HSE run on cubic MgO (space group Fm-3m), O interstitial (O_{i}), charge -1, spin 1/2, about D3d symmetry, nucleus: Mg with 6 O at 2.11 to 2.17 Å, 2.63 Å from the atom with the most spin, mean of 2 alike (remark: this charge is never the stable one; the isotropic part lacks core polarization) finished: principal value of A(²⁵Mg) with the lowest magnitude = 0.39 MHz, magnesium-25 hyperfine interaction along the principal axis of second-strongest coupling = 1.05 MHz, ²⁵Mg principal hyperfine coupling constant of largest magnitude = 1.05 MHz
HSE06 on r2SCAN geometries run on amorphous In-Ga-Zn-O (In:Ga:Zn = 3:2:1), In atom (bonded to 5 O at 2.09 to 2.26 Å), pristine, quenched model 2 (remark: such values missed their lab check, which had only other elements; a learned potential made the glass) finished: ¹¹⁵In nuclear quadrupole coupling constant (C_Q) = -187 MHz
CCSD(T)//ωB97X-D3(BJ) run on gas-phase dissociation BMe3(PH3) → BMe2(PH3) + CH3 (remark: not checked against measurements) finished: BDE at 0 K = 3.58 eV
HISS run on O vacancy near the SiO2/Si3N4 interface, distance to interface 1 = 2.7 Å, in a-SiO2, Si coordination number 2, EF − E_VBM(a-Si3N4) = 0, μ from the O2 molecule (remark: one site in one model; not checked against measurements) finished: defect formation energy in charge state +2 = 3.73 eV, defect formation energy in charge state +1 = 4.99 eV, defect formation energy in charge state 0 = 6.82 eV, defect formation energy in charge state -1 = 11.20 eV, defect formation energy in charge state -2 = 16.31 eV
transition-state theory on HSE06-D3(BJ)//r2SCAN+rVV10 run on Cl-covered Si(001)-2×1, reaction BH3(g) + Cl* → BH2* + HCl(g) (exchange with a surface group; the two bonds swap partners) at a surface Si atom, 2.36 nm² cell (remark: not checked against measurements) finished: log_10 r for barrier crossing from the gas phase (r in s⁻¹ per unoccupied site, p = 1 Torr, T = 400 °C) = -8.7, log_10 r for barrier crossing from the gas phase (r in s⁻¹ per unoccupied site, p = 1 Torr, T = 600 °C) = -6.0, log_10 r for barrier crossing from the gas phase (r in s⁻¹ per unoccupied site, p = 1 Torr, T = 800 °C) = -4.3, log_10 r for barrier crossing from the gas phase (r in s⁻¹ per unoccupied site, p = 1 Torr, T = 1000 °C) = -3.0
GGA-PBEsol run on a single B adatom on monolayer MoS2 (remark: not checked against measurements; the adatom is metastable, as it's lower once it enters or rearranges the surface) finished: Ead, free-atom reference (negative for exothermic adsorption) = -3.220 eV
PBEsol ΔSCF on r2SCAN+rVV10 geometries run on pristine TiN (100) facet, surface Ti atom (bonded to 5 N, and to C of the adsorbate; 0.1 Å below the adsorbate-free surface's top heavy atom) beside intact adsorbed GaMe3, coverage 0.86 × 10¹⁴ cm⁻² (remark: its lab check passed, but had no case like this) finished: Ti 2p3/2 BE shift from the substrate signal = 0.07 eV
rev-vdW-DF2//r2SCAN+rVV10 run on bare Ru(0001) surface, reaction SiMe3(OMe) → SiMe3* + OMe* (SiMe3(OMe) = methoxytrimethylsilane), in-plane cell area 1.01 nm² (remark: r2SCAN+rVV10 missed its lab check on barriers; from a constrained structure, not a true saddle) finished: activation energy Ea referenced to the adsorbed state = 0.72 eV, transition-state energy relative to the separated reactants = -0.02 eV
r²SCAN run on Zr (space group P63/mmc), Sc on Zr's site at the I2 stacking fault on (0001) finished: nearest-neighbour distance of Sc at the site closest to the fault plane = 3.201 Å, Sc nearest-neighbour distance far from the fault plane = 3.188 Å, relaxation volume Ω_rel in the bulk-like region distant from the fault = 0.2 Å³
r²SCAN run on a-InGaZnO (In:Ga:Zn = 1:4:1) with one O atom replaced by N, at an O site with original bond lengths of 1.82, 2.03 and 2.18 Å (Ga–O) and 2.34 Å (In–O) (remark: a learned potential made the glass; not checked against measurements, and a related check on crystals missed; one site in one model) finished: transition level ε(-/+) measured from the VBM = 0.76 eV
LAK with a full core hole on r2SCAN geometries run on amorphous In-Ga-Zn oxide (In:Ga:Zn = 1:3:2), O atom (neighbours Ga at 1.81 Å (which has 4 O), In at 2.11 Å (5 O), In at 2.24 Å (6 O)), defect-free, quenched sample 4, 1 eV broadening, energy scale calibrated to ZnO's measured peak (remark: not checked against measurements; a learned potential made the glass) finished: oxygen K-edge photoabsorption cross section at peak 1 of 4 = 1.02 Mb, σ_peak (O K-edge, 2nd of 4 peaks) = 0.66 Mb, O K-edge XANES peak cross-section (peak 3 of 4) = 0.70 Mb, oxygen K-edge X-ray absorption cross section at peak 4 of 4 = 0.42 Mb
optB88-vdW//r2SCAN+rVV10 run on bare W(110) surface, reaction Hf(MeCp)2Me2 → C14H19Hf* + H* (by C-H scission; Hf(MeCp)2Me2 = dimethylbis(methylcyclopentadienyl)hafnium) at a full inhibitor layer of aniline (bound by aniline → C6H6N* + ½ H2; 2.0 per nm²), in-plane cell area 1.48 nm² (remark: not checked against measurements) finished: reaction energy from the separated reactants to the adsorbed products = -1.19 eV
r2SCAN-D4/SMD//B3LYP-D4 with 12 explicit outer waters run on the aqueous equilibrium [MoO2(OH)2(H2O)] + H2O2 ⇌ [MoO2(O2)(H2O)2] + H2O, ligand, in any protonation state: peroxide (remark: not checked against measurements, and ωB97M-V/SMD's mean absolute error on binding constants is 1.8 log units) finished: logarithm of the equilibrium constant (log_10 K) at 25 °C = 7.5
GGA-PBEsol run on 4H hexagonal PbHfO3, stress-free (remark: not checked against measurements; the 4H hexagonal cell's phonons weren't tested) finished: total energy referenced to the perovskite polymorph = 403.4 meV per formula unit
r2SCAN+rVV10 run on clean AlAs(110), band of the As-H stretch of AsH bonded to Al and C (one mode per cell) at the reacting site after the step AsH2C(CH3)3(g) → AsHC(CH3)3* + H* (at two bonded surface atoms (bare Al and bare As)), 1.4 nm² per periodic cell (remark: the product may have lower forms) finished: d_avg of the bonds involved in the stretching mode = 1.519 Å, Cartesian spring constant between the bonded atoms along the internuclear axis = 16.5 eV/Å²
GGA-PBEsol run on SiO2(101) (α-cristobalite) terminated by 2.4 OH and 2.4 trimethylsilyloxy groups per nm², band of the symmetric Si-C stretch of CH3 bonded to Si (mixed with the motion of the slab's own bonds; 4 modes per cell), 1.6 nm² per periodic cell (remark: not checked against measurements; one of several forms of this termination; less sure, as it couples to atoms that were held; rough, from few k-points) finished: sum of the two in-plane components of the infrared intensity per cell = 15 km/mol
optB88-vdW//rev-vdW-DF2 run on orthorhombic HfSi (space group Pnma), (001) facet, outer planes as cut: Si/Hf/Hf/Si at depths of 0.0/0.1/1.4/1.5 Å, axes: 6.9 × 3.8 × 5.2 Å (remark: not checked against measurements) finished: surface energy γ = 2.4 J m-2
LAK on r2SCAN geometries run on amorphous In-Ga-Zn-O (In:Ga:Zn = 4:2:3), In atom (bonded to 6 O; 3.81 Å from the defect) at an O vacancy (charge 0; the missing O was bonded to 2 In and 2 Ga; nearest metals Ga at 1.5 Å, Ga at 1.9 Å, In at 2.4 Å, In at 2.5 Å and Zn at 3.5 Å) (remark: such values missed their lab check, which had only other elements; a learned potential made the glass; it may ionize in a larger cell) finished: ¹¹⁵In nuclear quadrupole coupling constant (C_Q) = -243 MHz
ωB97M-V/C-PCM//B3LYP-D4 run on aqueous-phase silicon–nitrogen bond scission by two HF in silicon nitride modeled as the Si(NH2)2(OH)-NHSiH3 cluster, with 3 extra waters treated explicitly, 1 mol L⁻¹ preassembled etchant, via an associative path other than the lowest path identified (remark: this method missed its lab check; ωB97M-V's Si-N barriers are far below those from measured etch rates) finished: ΔG‡ at 25 °C (maximum rise in G from the reactants or any prior minimum) = 56.6 kJ/mol
RPBE//rev-vdW-DF2 run on HCHO/MoSi2(10-11) (hexagonal phase, Si termination) (remark: the same calculation in rev-vdW-DF2 missed its lab check) finished: Ead (negative = bound) = -1.35 eV, energy of formation from CH4(g), H2O(g) and H2(g) = 1.02 eV
PBEsol on HSE06 geometries run on bixbyite In2O3 (space group Ia-3), F interstitial paired with N substituting for O (F_{i}–N_{O}), charge -1, spin 1/2, about C1 symmetry, nucleus: In with 5 O at 2.11 to 2.24 Å and 1 N at 2.19 Å, 2.19 Å from the atom with the most spin (remark: a lower, rearranged state exists; the isotropic part lacks core polarization) finished: Fermi contact hyperfine parameter a of ¹¹⁵In = -158 MHz, ¹¹⁵In anisotropic HF coupling A_aniso (A∥ = A_iso + 2A_aniso) = -1.49 MHz
HSE run on interstitial O near the a-HfO2/a-In3GaZn2O8 interface, 1.8 Å into the amorphous In3GaZn2O8 from interface 1, bonded to 1 Hf + 1 In + 1 O at charge +2, bonded to 2 Hf + 1 Zn at charge -2 (remark: one site in one model; its depth differs with its charge) finished: total spin magnetic moment (q = -2) = 0.00 Bohr magnetons, nearest-neighbor distance of the O atom, to Hf, charge state -2 = 1.933 Å, intrinsic atomic orbital (IAO) partial charge of O in charge state -2 = -0.92 e
scalar-relativistic r2SCAN run on neutral Kr atom interacting with a neutral Cd atom in vacuum, lowest potential curve found, separated-atom asymptote set to zero (remark: not checked against measurements) finished: interaction energy at a separation of 0.7 Å = 865.1 eV, interaction energy at a separation of 0.8 Å = 531.7 eV, interaction energy at a separation of 0.9 Å = 326.2 eV, interaction energy at a separation of 1 Å = 204.1 eV, interaction energy at a separation of 1.1 Å = 131.5 eV, interaction energy at a separation of 1.2 Å = 87.17 eV
HISS + transition-state theory with a kT/h prefactor run on an O vacancy near the interface of Al2SiO5 on GaN(0001), 5.0 Å into the amorphous Al2SiO5 from interface 1, the Ga face, (0001), of GaN against Al2SiO5, total charge +1, reaction: H in the O vacancy → the vacancy + H on a nearby anion (remark: one path at one site in one model; the products have a lower arrangement; not checked against measurements) finished: log10 kr (s⁻¹, ZPE-corrected, T = 125 °C) = 5.8, log10 kr (s⁻¹, ZPE-corrected, T = 400 °C) = 8.9
scalar-relativistic r2SCAN run on neutral Nb atom interacting with a neutral Ru atom in vacuum, lowest potential curve found, separated-atom asymptote set to zero (remark: not checked against measurements) finished: interaction energy at a separation of 0.7 Å = 877.5 eV, interaction energy at a separation of 0.8 Å = 520.1 eV, interaction energy at a separation of 0.9 Å = 303.4 eV, interaction energy at a separation of 1 Å = 177.4 eV, interaction energy at a separation of 1.1 Å = 104.0 eV, interaction energy at a separation of 1.2 Å = 60.14 eV
r2SCAN+rVV10 run on bare Cu(111), reaction [C5H4N]* + Ru(dmbd)(CO)3 → [C5H4N]Ru(dmbd)(CO)2* + CO (Ru(dmbd)(CO)3 = tricarbonyl(2,3-dimethylbutadiene)ruthenium) at a full inhibitor layer of pyridine (bound by pyridine → C5H4N* + ½ H2; 4.7 per nm²), less one molecule per cell,, 1.48 nm² cell (remark: not checked against measurements; from a constrained structure, not a true saddle) finished: transition-state energy relative to the separated reactants = 3.03 eV, activation energy Ea referenced to the adsorbed state = 3.95 eV
ωB97M-V//ωB97X-D3(BJ) run on O-loss channel forming GeI⁻ in DEA to gaseous GeOI (remark: not checked against measurements) finished: thermodynamic energy threshold E_thr at 0 K = 2.59 eV
ωB97X-D3(BJ) run on transition state for the gas-phase silylation reaction MoO2Br2 + SiHCl3 → MoO2(SiCl3)Br + HBr, singlet reaction channel finished: d(H–Br) of the forming bond = 1.53 Å, Mayer bond order of the incipient H···Br bond = 0.64
ωB97M-V//ωB97X-D3(BJ) run on gas-phase protolysis Pt(acac)2 + CH3OH → Pt(CH3O)(acac) + Hacac, Hacac: acetylacetone (enol), acac: acetylacetonate (remark: this method missed its lab check on transition metals' reaction enthalpies) finished: 298 K reaction enthalpy = 198.5 kJ/mol, ΔGr at 1 bar and 100 °C = 177.5 kJ/mol, ΔGr at 1 bar and 200 °C = 171.8 kJ/mol, ΔGr at 1 bar and 300 °C = 166.1 kJ/mol, ΔGr at 1 bar and 400 °C = 160.4 kJ/mol
harmonic transition-state theory on rev-vdW-DF2 run on reaction BH3* + Br* → BH2* + HBr* on Mo(110) precovered with 6.2 Br per nm², slab cell with a surface area of 1.12 nm² (remark: this method missed its lab check on clean surfaces' barriers; the barrier may be too high, as the path starts above the reactants' lowest state) finished: common logarithm of the rate constant of the forward reaction in s⁻¹ per site, at 200 °C and unit coverages = -13.2, common logarithm of the rate constant of the forward reaction in s⁻¹ per site, at 300 °C and unit coverages = -8.5, common logarithm of the rate constant of the forward reaction in s⁻¹ per site, at 400 °C and unit coverages = -5.1, lg(k_rev/s⁻¹) at 300 °C, site-normalised, unit coverages = 6.9
r2SCAN-D4//ωB97X-D3(BJ) run on the gas-phase dissociative electron attachment e⁻ + AsO → As⁻ + O (remark: not checked against measurements) finished: thermodynamic energy threshold E_thr at 0 K = 4.11 eV
r²SCAN run on cubic InAs (space group F-43m), Ca substituting for In at the (110) antiphase boundary, laterally displaced from the ideal structure, net charge -1 e (e > 0) (remark: not checked against measurements; the reference site may not be converged) finished: segregation energy at the site closest to the fault plane (negative = bound) = 0.736 eV, E_seg at the most stable site near the fault, negative for binding = -0.139 eV